Crystal  Symmetry  Case  Theory  Remark  Thin-film resistivity at 295 K (5 nm thick) [μΩ cm]  Thin-film resistivity at 295 K (10 nm thick) [μΩ cm]  Thin-film resistivity at 295 K (20 nm thick) [μΩ cm]
Nb5B6  Cmmm  (110) top surface, current in that plane and perpendicular to [001], single crystal with fully diffuse surfaces, with the a axis shorter than b  r²SCAN + a Boltzmann size-effect model  not checked against measurements; its bulk resistivity comes from a calculation that missed its lab check  22.8  17.6  14.8